DFT results

| Crystal | Space group | Case | Functional | Remark | Binding energy to the step (from its best terrace site to its best step site, positive if it gathers at steps) [eV] | Change in the step energy per length (on moving the N from the terrace to the step) [meV/Å] | Log10 of the ratio of its best step site's occupancy to its best terrace site's (dilute Boltzmann estimate at 25 °C) | Log10 of the ratio of its best step site's occupancy to its best terrace site's (dilute Boltzmann estimate at 200 °C) | Log10 of the ratio of its best step site's occupancy to its best terrace site's (dilute Boltzmann estimate at 400 °C) |
|---|---|---|---|---|---|---|---|---|---|
| Cu (copper) | Fm-3m | adsorbed N* on the (100) facet, on unreconstructed stepped (9 -1 1) with 11.4 Å terraces and step edges parallel to [011], one N every 7.6 Å along the step direction | r2SCAN+rVV10 on rescaled PBEsol geometries | not checked against measurements | -0.07 | 9 | -1.2 | -0.7 | -0.5 |